We ran r²SCAN on GeSi7C8 [Pmm2] and found that its incompressibility is 223 GPa.